| compound | symmetry | case | method | remark | result |
|---|---|---|---|---|---|
| a shorted capacitor of polar (Pca21) Hf0.5Zr0.5O2 (001) between W(110) electrodes | - | 8 cation planes thick, ordered alloy, bcc W strained to fit the film, abrupt single-domain model, polarization counted from cubic fluorite, with Zr in place of all the outermost cations at its top interface, polarized away from the top interface | r2SCAN+rVV10 | not checked against measurements | out-of-plane electric field in the film (negative if it opposes the polarization) 2.5 MV/cm |
| gas-phase ion-pair formation e⁻ + Se(NH2)(NEt2) → Se(NEt2)⁺ + NH2⁻ + e⁻ | - | - | ωB97M-V//ωB97X-D3(BJ) | not checked against measurements | thermochemical threshold energy at 0 K 9.04 eV |
| LaF3 (0001) | - | ligand transfer F* + B(CH3)3 → CH3* + BF(CH3)2, which hands CH3 to a top La atom (originally bonded to 9 F), in-plane supercell area: 1.33 nm2 | r2SCAN+rVV10 | the saddle covers only a later part of the step | C-La distance at the transition state (a bond that the reaction forms) 3.01 Å; B-F distance at the transition state (a bond that the reaction forms) 1.39 Å; B-C distance at the transition state (a bond that the reaction breaks) 2.57 Å; F-La distance at the transition state (a bond that the reaction breaks) 5.64 Å; lower bound on the transition state's imaginary frequency 239 cm-1 |
| O vacancy near the interface of nitrided SiO2 on Si0.75Ge0.25(110) strained to Si | - | d = 3.4 Å from interface 1 into a-SiO2, local coordination 2 × Si | DFT (r2SCAN) | one site in one model; shallow levels aren't counted | stable charge across the gap of Si0.75Ge0.25 0.00 e |
| 4H-CSi | P63mc | Si(C)–As(Si) complex, 4H polytype, charge 0, spin 1/2, on the hexagonal site of C and the quasi-cubic site of Si, about Cs symmetry, nucleus: C with 4 Si at 1.87 to 1.90 Å, 3.38 Å from the atom with the most spin | r2SCAN on HSE06 geometries | this charge is never the stable one | net spin on the atom (in its Voronoi cell) 0.008 electrons |
| bare m-HfO2(001) surface | - | surface O atom (bonded to 2 Hf; level with the adsorbate-free surface's top heavy atom) beside intact adsorbed B2H6, coverage 0.95 × 10¹⁴ cm⁻² | PBEsol ΔSCF on r2SCAN+rVV10 geometries | its lab check passed, but had no case like this; the surface is metastable, as it has a lower form; at best metastable, as a reacted form is lower; a bond of the surface opens | core-level O 1s binding energy (from the vacuum level of the adsorbate-free surface, calibrated to one measured line) 535.22 eV; core-level O 1s binding-energy shift (relative to the substrate's own line) -0.96 eV |
| bare Ge(100) in the p(2×2) buckled-dimer reconstruction | - | N atom (in C6H18HfN3; bonded to 2 C and Hf, and to Ge of the surface) of the adsorbed product of the step Hf(NMe2)3* → Hf(NMe2)2* + NMe2* (earlier: Hf(NMe2)4 dissociates at its bond to NMe2), coverage 0.78 × 10¹⁴ cm⁻² | r2SCAN ΔSCF on r2SCAN+rVV10 geometries | its lab check passed, but had no case like this; the product may have lower forms | core-level N 1s binding energy (from the vacuum level of the adsorbate-free surface, calibrated to one measured line) 404.27 eV |
| non-crystalline Ga-Zn oxide of metal composition Ga:Zn = 1:2 | - | O atom (bonded to 1 Ga and 2 Zn; to 1 Ga and 3 Zn without the defect; 3.84 Å from the defect) at interstitial H (charge +1; as a hydroxyl; nearest metals Ga at 2.4 Å, Zn at 2.5 Å, Zn at 2.5 Å, Zn at 2.7 Å and Zn at 2.7 Å) | DFT (r2SCAN) | such values missed their lab check; a learned potential made the glass; includes a lasting rearrangement of the glass | quadrupole coupling C_Q of ¹⁷O 3.55 MHz; field-gradient asymmetry η 0.66 |
| monoclinic ZrO2 | P21/c | Nb on Zr's site next to interstitial F, charge -1, spin 1/2, about C1 symmetry, nucleus: O with 3 Zr at 2.16 to 2.24 Å and 1 Nb at 2.24 Å, 2.24 Å from the atom with the most spin | r2SCAN on HSE06 geometries | in a test radical the isotropic part was over 25% off the all-electron value | isotropic ¹⁷O hyperfine coupling a -5.57 MHz; axial ¹⁷O hyperfine coupling b (A∥ = a + 2b) -3.17 MHz |
| S2W | P63/mmc | 2H, relaxed (pure) shear in the (0001)[2-1-10] system | r2SCAN+rVV10 | this method missed its lab check | ideal shear strength (first peak of the true stress) 0.68 GPa; ratio of the ideal strength to the shear modulus 0.041 |
| bare TiN(100) surface | - | C atom (in C2H6Ga; bonded to 3 H and Ga; one of 2 alike) of the adsorbed product of the step GaMe3 → GaMe2* + Me*, coverage 0.86 × 10¹⁴ cm⁻² | r2SCAN ΔSCF on r2SCAN+rVV10 geometries | its lab check passed, but had no case like this; the program warned about the relaxation's electronic state; the product may have lower forms | core-level C 1s binding energy (from the Fermi level, calibrated to one measured line) 284.08 eV |
| MoH3Cl2 + BH3 → MoH4Cl + BH2Cl (gas-phase ligand exchange) | - | - | ωB97M-V//ωB97X-D3(BJ) | not checked against measurements | reaction enthalpy at 298 K 52.6 kJ/mol; Gibbs energy of reaction at 100 °C and 1 bar 47.0 kJ/mol; Gibbs energy of reaction at 200 °C and 1 bar 45.4 kJ/mol; Gibbs energy of reaction at 300 °C and 1 bar 43.7 kJ/mol; Gibbs energy of reaction at 400 °C and 1 bar 42.0 kJ/mol |